First-principles data

crystal; space group; case; functional; remark; result
interstitial Ir in amorphous Al2SiO5; -; charge +1, Fermi level at mid-gap, mean over cells' lowest sites; DD-PBE0 on r2SCAN geometries; "not checked against measurements; a learned potential made the glass"; solution energy (against a free Ir atom) -2.72 eV
gas-phase reaction CuCp(NCMe) → CuCp + MeCN; -; NCMe: acetonitrile; a collision-limit estimate on ωB97M(2)//PBE0-D3(BJ); not checked against measurements; "log10 of an upper bound on the high-pressure rate constant in s⁻¹ (200 °C) -1.5; log10 of an upper bound on the high-pressure rate constant in s⁻¹ (300 °C) 1.8; log10 of an upper bound on the high-pressure rate constant in s⁻¹ (400 °C) 4.1"
2×1 reconstructed (001) surface of 3C-SiC covered with H; -; "reaction NH3(g) + H* → NH2* + H2(g) (exchange with a surface group; the two bonds swap partners) at a surface Si atom, 1.52 nm² cell"; r2SCAN+rVV10; -; "N-Si distance at the transition state (a bond that the reaction forms) 1.86 Å; H-H distance at the transition state (a bond that the reaction forms) 1.39 Å; N-H distance at the transition state (a bond that the reaction breaks) 1.09 Å; Si-H distance at the transition state (a bond that the reaction breaks) 2.43 Å; lower bound on the transition state's imaginary frequency 141 cm-1"
bixbyite yttrium oxide; -; H_i–H_i complex, charge -1, spin 1/2, about C3 symmetry, nucleus: Y with 6 O at 2.25 to 2.34 Å, 4.44 Å from the atom with the most spin, mean of 3 alike; PBEsol on HSE06 geometries; this charge is never the stable one; net spin on the atom (in its Voronoi cell) 0.002 electrons
amorphous gallium zinc oxide with an atomic Ga:Zn ratio of 1:5; -; O atom (neighbours Zn at 1.95 Å (which has 4 O), Zn at 1.96 Å (4 O), Zn at 2.00 Å (4 O), Ga at 2.11 Å (5 O)), defect-free, quenched sample 3; r2SCAN ΔSCF; "not checked against measurements; a learned potential made the glass"; core-level O 1s binding-energy shift (relative to its element's mean in the defect-free film) 0.16 eV
a Si dangling bond (backed by three Si) near the interface of HfSiO4 on Si(001); -; 0.5 Å into the Si from interface 2, the lower (001) face of Si against HfSiO4, total charge 0, reaction: Si• + HF → Si-F + H; hybrid DFT (HSE06); "one path at one site in one model; the released atom ends up bonded, not free; not checked against measurements"; "forward barrier 1.44 eV; reverse barrier 1.64 eV; reaction energy (final less initial state) -0.19 eV"
monoclinic zirconia; -; N_O–Si_Zr complex, charge 0, spin 1/2, on the O site with 4 Zr at a mean 2.21 Å, about C1 symmetry, nucleus: N with 1 Si at 1.77 Å and 3 Zr at 2.42 to 2.86 Å, part of the defect and with the most spin; r2SCAN on HSE06 geometries; this charge is never the stable one; "quadrupole coupling eQVzz/h of ¹⁴N 4.71 MHz; net spin on the atom (in its Voronoi cell) 0.768 electrons"
HfZrO4; Pc; Cr on Hf's site, polar orthorhombic phase, Hf and Zr in alternate (001) planes, charge -2, spin 2, about C1 symmetry, nucleus: O with 1 Cr at 2.05 Å, 1 Hf at 2.07 Å and 1 Zr at 2.07 Å, 2.05 Å from the atom with the most spin; hybrid DFT (HSE06); -; net p spin on the atom (in its PAW sphere) -0.006 electrons
clean RuAl(110) surface; -; ordered monolayer of the thiol C11H24S (R-SH → RS* + ½ H2, R = undecyl), 5.32 molecules per nm², 2 per cell; optB88-vdW on rev-vdW-DF2 geometries; "this kind of calculation missed its lab check; r2SCAN+rVV10's magnetism here may be an artefact; such changes were mostly too negative; noisy by about 0.05 eV"; change in work function on coating -1.41 eV
theta-alumina; -; Ni_i diffusion, path: the lowest for long-range travel along one line, charge +2; DFT-PBEsol; "a rival form or path lies close; not checked against measurements"; migration volume (positive if pressure raises the barrier) 1.4 Å³
C54-type TiSi2(001), clean and reconstructed, after Br adsorption at 7.7 nm⁻²; -; removal of one surface atom as TiBr(g), 1.57 nm² cell; RPBE//r2SCAN+rVV10; "not checked against measurements; a rebuilt layer, which a real surface needn't reach; an upper bound"; removal energy (at the easiest site found, with any ligands taken from the surface) 4.77 eV
the reaction W(CH3)6* → W(CH2)(CH3)5* + H* on Si-terminated tetragonal WSi2(112) precovered with 18.5 W per nm²; -; 1.24 nm² cell; rev-vdW-DF2; "this method missed its lab check on clean surfaces' barriers; the layer is metastable; only an estimate, as no saddle converged; further bonds break past the saddle"; energy of the transition state relative to the gas-phase reactant -4.76 eV
gaseous RuCp(CO); -; name: carbonyl(cyclopentadienyl)ruthenium; G0W0@ωB97X-D3(BJ)//ωB97X-D3(BJ); not checked against measurements; binding energy of occupied level 19 (counted from the highest, with levels of like energy grouped) 33.4 eV
perovskite SrZrO3 with 6 Sn for Zr in 8 formula units; -; one quasi-random cell, stress-free, space group P21/m; r2SCAN+rVV10; not checked against measurements; "share of O in the valence band edge 0.95; share of O in the conduction band edge 0.46; share of Sn in the conduction band edge 0.43; share of Zr in the conduction band edge 0.06; share of Sr in the conduction band edge 0.05"
interstitial O at the interfaces of SiO2 with both polar surfaces of 4H-SiC; -; 5.0 Å into the amorphous SiO2 from interface 2, the C face, (000-1), of 4H-SiC against SiO2, bonded to 2 Si at charge 0, bonded to 2 Si at charge -2, Fermi level at the VBM of 4H-SiC, against O2 molecules; hybrid DFT (HSE06); "one site in one model; not checked against measurements"; formation energy (charge 0) 1.38 eV
gold self-diffusion along the Σ9 (114) symmetric grain boundary ([1-10] tilt axis) in fcc gold; -; -; DFT (r2SCAN); "this method missed its lab check; may depend on the cell's width"; activation energy in the easiest direction minus the bulk's -0.34 eV